SnMoS4 in Pmma, +1.6% biaxial strain in the (010) plane by MS2 -> density of electronic states g(E) within roughly 0.4 eV on either side of the Fermi level 0.326 states/eV per atom
BaTa₄S₆ in No. 123 by DFT (r2SCAN) -> density of electronic states g(E) within roughly 0.4 eV on either side of the Fermi level 0.269 states/eV per atom, isotropic shear modulus μ (Hill approximation) 69.39 GPa, Young's modulus (Voigt–Reuss–Hill average) 171.6 GPa, elastic tensor component C11 288.6 GPa, elastic tensor component C12 48.06 GPa, elastic tensor component C13 51.51 GPa
Ta₂MoPd₉ in No. 123 by MVS -> density of electronic states g(E) within roughly 0.4 eV on either side of the Fermi level 0.636 states/eV per atom, near-EF spin polarization 38.78 %, maximum spin magnetic moment on a single atom 2.836 μ_B
Hf5Ti3Mo6 in Pm by hybrid DFT (HSE06) -> density of electronic states g(E) within roughly 0.4 eV on either side of the Fermi level 0.886 states/eV per atom